With r²SCAN0, we obtain for CoRh3As4P4 (P1) (remark: doubtful: it includes the strain energy of another functional's geometry) a RhAsP–CoAsP mixing energy (P21/c endmembers as reference) of 16.17 meV per atom.

With WC, we obtain for As4Co3P4Rh (P1, No. 1) (remark: doubtful: it includes the strain energy of another functional's geometry) a RhAsP–CoAsP mixing energy (P21/c endmembers as reference) of 16.32 meV per atom.